DFT results

- VN [P-6m2], interstitial Sn diffusion: r2SCAN QTAIM charge of Sn in the ground-state configuration 1.60 e, μ(Sn) in the lowest-energy state 0.01 μ_B, ground-state relaxation volume 27.2 Å³, nearest tin-nitrogen separation in the lowest-energy state 2.14 Å, nearest tin-vanadium separation in the lowest-energy state 2.48 Å
- F-terminated Si(100)-(2×1) (one F per dimer atom), Sn atom (bonded to 4 N) of intact adsorbed Sn(NMe2)4, coverage 0.85 per nm²: r2SCAN on r2SCAN+rVV10 geometries (remark: at best metastable, as a reacted form is lower; less sure, as electrons probably drifted into a level that the hole pulls down) Bader atomic charge q(Sn) in the core-hole final state, hole charge counted 2.24 e, gain in QTAIM electron population of the adsorbate due to the core hole (exaggerates the charge transfer) 0.16
- WC [P-6m2], vacancy-mediated migration of Sn, on C's site, paired with a vacancy of C: r2SCAN QTAIM charge of Sn in the ground-state configuration -0.16 e, μ(Sn) in the lowest-energy state 0 μ_B, ground-state relaxation volume 18.9 Å³, nearest tin-tungsten separation in the lowest-energy state 2.42 Å, nearest tin-carbon separation in the lowest-energy state 2.95 Å
- tin interstitial in amorphous La2O3, charge +4, mean over cells' lowest sites: r2SCAN (remark: a learned potential made the glass) Bader effective charge of Sn, positive for electron loss 2.38 e, net spin moment 0.0 μ_B